{"compound": "InAl7N8", "space_group": "Cm", "system": "Li on Al's site, an ordered alloy, on the 2a site with 4 N neighbours at a mean 1.91 Å", "method": "HSE06", "nearest-neighbor Li-N distance (charge state +4) [Å]": 1.92, "distance of the Li atom from the lattice site, charge +4 [Å]": 1.05, "nearest-neighbor Li-N distance (charge state +3) [Å]": 1.83, "distance of the Li atom from the lattice site, charge +3 [Å]": 0.94, "nearest-neighbor Li-N distance (charge state +2) [Å]": 1.87, "distance of the Li atom from the lattice site, charge +2 [Å]": 0.41}